Simulation summary

Calculations on Li3CoNi5Ge3 [Imm2] with r²SCAN yield a mean distance from Ni to its 8 nearest neighbours of 2.428 Å.

Calculations on Ca₆Ni₂PdIn₃ [No. 65] with r²SCAN yield a mean distance from Ni to its 8 nearest neighbours of 3.003 Å.